Simulation summary

We ran hybrid DFT (HSE06) on a silicon-site vacancy next to a sulfur atom occupying a carbon lattice site in 4H-SiC (in its lowest form at each charge) (remark: not checked against measurements) and found that its relaxation volume in charge state -1 with the Fermi level at the valence band maximum is 7.8 Å³, its trace of the relaxation volume tensor for q = -1, EF at the CBM is 7.5 Å³, its strain derivative of the defect formation energy, dE_f/dε, for biaxial tension in the (001) plane, q = -1, EF at the VBM is -136 meV/%, its strain sensitivity of the defect formation energy under [100] uniaxial tensile stress, signed minimum over orientations (q = -1, Fermi level at VBM) is -69 meV/% and its max ∂E_form/∂ε for [100] uniaxial stress, tension positive, maximum taken over orientations, charge state q = -1, εF = VBM is -34 meV/%. When Al on Cd's site in Mg3CdTe4 (P-43m) (an ordered alloy) is calculated with hybrid DFT (HSE06) (remark: spin-orbit coupling matters here, and is left out; the host's gap may be too narrow; this method missed its lab check), the (1+/1-) level relative to the valence band maximum is 2.58 eV and the (1+/1-) level's depth below the conduction band minimum is 0.17 eV. We ran r2SCAN with semicore states on an In atom (bonded to 6 O at 2.07 to 2.36 Å) in amorphous In-Ga oxide (In:Ga = 1:5) (defect-free, quenched sample 3) (remark: such values missed their lab check, which had only other elements; a learned potential made the glass; the sign means little, as η is near 1) and found that its ¹¹⁵In quadrupole coupling C_Q (eQV_zz/h) is -198 MHz. We ran ωB97X-D3(BJ) on an intermediate in the gas-phase formation of WH3Cl3 and BH2Cl from WH2Cl4 and BH3 via ligand exchange (singlet, with both the old and the new bonds) and found that its B–Cl separation for the bond created by the reaction is 1.91 angstrom and its B-Cl Mayer bond order (bond formed by the reaction) is 0.82. We ran ωB97M-V/C-PCM//B3LYP-D4 on wet-chemical oxidation of the Si-Si bond in the native-oxide-on-silicon model cluster SiH(OSiH3)(SiH3)-SiH3 by aqueous H2O2 containing NH3 (3 further explicit waters, etchant at 1 mol/L, its parts already together, multistep oxidation) (remark: this method missed its lab check; in ωB97M-V/SMD it lies below a neighboring minimum, so is no barrier from that side) and found that its Gibbs free energy difference ΔG at 25 °C of transition state 1 (Si-O formation accompanied by H transfer) with respect to the sum of the isolated reactants is 34.5 kJ/mol. When an O atom (bonded to 1 Ga and 2 Zn; 2.95 Å from the defect) at an O vacancy holding two H (charge +2; as one H on metal and a hydroxyl; the missing O was bonded to 2 In, 1 Ga and 1 Zn; nearest metals In at 2.2 Å, Zn at 2.2 Å, In at 2.3 Å, Ga at 2.3 Å and In at 3.4 Å) in amorphous In-Ga-Zn oxide (In:Ga:Zn = 5:1:3) is calculated with DFT (r2SCAN) (remark: such values missed their lab check; a learned potential made the glass), the C_Q(¹⁷O) is 4.22 MHz and the EFG asymmetry parameter η is 0.85. We ran r2SCAN + T-matrix and Boltzmann transport on Mg on Ga's site in α-Ga2O3 (R-3c) (charge +1, no free-carrier scattering, 1e20 defects/cm³, averaged over directions) (remark: this method missed its lab check on dopants that give free carriers; the defect's scattering is probably a little low) and found that its LTC at 300 K with a 20 nm boundary MFP is 5.33 W m⁻¹ K⁻¹, its LTC at 300 K with a 100 nm boundary MFP is 8.01 W m⁻¹ K⁻¹ and its LTC at 300 K with a 1000 nm boundary MFP is 11.7 W m⁻¹ K⁻¹. When the reaction NiCp2* → Ni(Cp)* + (Cp)* on Ni/Si-terminated NiSi(111) precovered with 5.2 Cl per nm² (1.54 nm² cell) is calculated with RPBE//rev-vdW-DF2 (remark: the layer rearranges into a higher form than its reference, and a lower one may exist; the search may have missed a lower arrangement of the layer; DFT didn't follow the whole path; the clean surface's value is doubtful), the transition-state energy relative to that on the clean surface, both referenced to the gas phase is 1.94 eV. We ran transition-state theory on HSE06-D3(BJ)//r2SCAN+rVV10 on the reaction N-H* + SiH3(NiPr2) → N-SiH3* + HNiPr2 (first ligand exchange) on aminated monoclinic HfO2(001), with 3.8 bridging NH2 and 3.8 bridging OH per nm² (1.06 nm² cell) (remark: r2SCAN+rVV10 missed its lab check on barriers; the products lie above the transition state) and found that its log10 of the first-order rate constant in s⁻¹ for barrier crossing from the adsorbed state at 100 °C is 0.7, its log10 of the first-order rate constant in s⁻¹ for barrier crossing from the adsorbed state at 200 °C is 3.0, its log10 of the first-order rate constant in s⁻¹ for barrier crossing from the adsorbed state at 300 °C is 4.6 and its log10 of the first-order rate constant in s⁻¹ for barrier crossing from the adsorbed state at 400 °C is 5.6. When an O atom (bonded to 4 In; 3.25 Å from the defect) at two interstitial H from a split H2 (charge 0; as one H on metal and a hydroxyl; the metals nearest to either H are In at 1.9 Å, In at 2.1 Å, In at 2.6 Å, In at 2.6 Å and In at 3.1 Å) in amorphous In2O3 is calculated with DFT (r2SCAN) (remark: not checked against measurements; a learned potential made the glass; includes a lasting rearrangement of the glass; with the core hole its sign may differ), the initial-state O 1s binding energy relative to the average for oxygen in the defect-free film is 0.16 eV and the initial-state O 1s core-level shift (CLS) from the same atom's binding energy in the pristine structure is -0.12 eV. We ran PBEsol + Kubo-Greenwood on randomly distributed substitutional C on Ru sites in ruthenium silicide RuSi (#221) (6.1 per 100 lattice sites, or 12% of the Ru sites, atoms at rest, averaged over directions) (remark: the lattice partly rebuilt itself on relaxing) and found that its residual resistivity ρ0 is 147 μΩ·cm and its ratio of residual resistivity ρ0 to defect content is 24 μΩ cm per % of sites. When the exchange reaction MoO2Br2(g) + Ga(CH3)3(g) → MoO2(CH3)Br(g) + Ga(CH3)2Br(g) is calculated with transition-state theory with Eckart tunneling on ωB97M-V//ωB97X-D3(BJ) (remark: not checked against measurements; overstated, as the saddle lies below the reactants), the log10(k∞/k_coll) at 100 °C is -6.9, the log10(k∞/k_coll) at 200 °C is -6.7, the log10(k∞/k_coll) at 300 °C is -6.6 and the log10(k∞/k_coll) at 400 °C is -6.5.